Calculations on Mo3 Nb4 Ru1 (Pmmm) with PBEsol yield a ΔE$_{f}$ of -0.19 eV atom⁻¹.
With HSE06@PBE, we obtain for Hf2 N2 O1 (C2/m) (+1% (001) biaxial strain) a calculated E$_{gap}$ of 3.24 eV.
Calculations on NbVPd6 (P-6m2) with MACE-MPA-0 (machine-learned potential) (remark: without LO-TO splitting) yield a highest optical phonon frequency at Γ of 209 cm^-1.
Calculations on Au8Al (C2/m) with r2SCAN (remark: doubtful: it includes the strain energy of another functional's geometry) yield a ΔE$_{f}$ of -0.09 eV atom⁻¹.
With PBEsol, we obtain for Ba2 S4 Tc1 (I4/mmm) an average volume per atom of 23.5 Å^3/atom.
With LDA, we obtain for Ca3Mg3In2Ga (P-62m) a ΔE$_{f}$ of -0.43 eV atom⁻¹.
With PET-OMat-S (machine-learned potential), we obtain for Ba2 Bi2 Pb1 (Cmc2$_{1}$) (remark: without LO-TO splitting) a highest optical phonon frequency at Γ of 99 cm^-1.
Calculations on Re3Cr2 (P4/mmm) with PET-OMat-S (machine-learned potential) yield a Voigt–Reuss–Hill shear modulus of 106.0 GPa, a Young's modulus E in the Hill approximation of 284.1 GPa, a c$_{11}$ of 413.4 GPa, a c$_{12}$ of 224.5 GPa, a c$_{13}$ of 257.4 GPa and a c$_{33}$ of 369.0 GPa.
Calculations on K6OSe2 (P-3m1) (+3% shear strain between [1-100] and [0001]) with DSH yield a calculated minimum vertical band gap of 3.838 eV and a median optical transition energy E$_{med}$ of 8.030 eV.
Calculations on Ag4 Sc1 Sr2 Y1 Zn4 (C2/m) with vdW-DF3-opt1 yield a density of electronic states g(E) within roughly 0.4 eV on either side of the Fermi level of 0.747 states/eV per atom.
Calculations on Co1 Si2 Ta1 Ti1 (I-4m2) with MS0 yield a magnetic moment of 0.44 μ_B/atom.
Calculations on BaNbP2O8 (P-3m1) with SevenNet-0 (machine-learned potential) yield an average volume per atom of 15.3 Å^3/atom.
With r2SCAN+D3(BJ), we obtain for Kr (Fm-3m) (P = 2 GPa) (remark: doubtful) a reciprocal of the direction-averaged inverse hole effective mass of 1.341 m_e.
With TM, we obtain for Mn1 Ru2 (P-3m1) (remark: not the ground state) a density of electronic states g(E) within roughly 0.2 eV on either side of the Fermi level of 1.095 states/eV per atom, an average band velocity magnitude at E$_{F}$ of 3.575 10⁵ m/s, an electron spin polarization in an energy window around E$_{F}$ of -7.03 % and a max. atomic spin moment m$_{s}$ of 2.789 Bohr magnetons.
With BEEF-vdW, we obtain for Cu3 Mn1 Pt4 (Pmmm) a magnetic moment of 0.53 μ_B/atom.
Calculations on 1T-NbS$_{2}$ (+2% axial strain along [11-20] at fixed cross-section) with r2SCAN+D3(BJ) yield a density of electronic states g(E) within roughly 0.2 eV on either side of the Fermi level of 0.628 states/eV per atom, an average band velocity magnitude at E$_{F}$ of 4.397 10⁵ m/s, a total energy per atom referenced to zero strain of 3.575 meV per atom and an axial stress under uniaxial loading (tensile positive) of 3.127 GPa.